{"formula": "RbNp2F11", "sg": "Ibam, no. 72", "xc": "r²SCAN+U", "nearest neighbours (Np–F) [Å]": 2.04, "nearest neighbours (Rb–F) [Å]": 2.86}
{"formula": "Ta2NbO7F", "sg": "Cmmm", "xc": "DFT-HSE06", "calculated band gap [eV]": 3.22}
{"formula": "MgAs2O6", "sg": "P-31m, no. 162", "xc": "DFT-r2SCAN", "gap slope with pressure [meV/GPa]": 44.9, "calculated gap slope with log volume [eV]": -6.28, "calculated least direct gap slope with log volume [eV]": -5.37, "hydrostatic bulk modulus [GPa]": 140}
{"formula": "C14H14N2O3", "sg": "P-1, no. 2", "xc": "r²SCAN+rVV10", "energy above hull [meV/atom]": 192, "cohesive energy [eV/atom]": 5.02, "density [g/cm³]": 1.51}
{"formula": "WMoS4", "sg": "Amm2, no. 38", "xc": "r²SCAN+rVV10", "mean Bader basin volume (W) [Å³]": 12.7, "mean Bader basin volume (Mo) [Å³]": 12.3, "mean Bader basin volume (S) [Å³]": 21.3}
{"formula": "V6Mo5Fe", "sg": "Immm, no. 71", "xc": "r²SCAN + SOC", "magnetic anisotropy constant [MJ/m³]": 0.069, "magnetic anisotropy energy [meV per magnetic atom]": 0.072}
{"formula": "Nb3Mn2Ru", "sg": "P4/mmm", "xc": "DFT-r2SCAN", "mean Bader charge (Nb) [e]": 0.87, "mean Bader charge (Mn) [e]": -0.69, "mean Bader charge (Ru) [e]": -1.21}
{"formula": "K4CdBr6", "sg": "R-3c, no. 167", "xc": "r²SCAN+rVV10", "electron mass (in the ab plane) [m_e]": 0.47, "electron mass (along c) [m_e]": 0.45}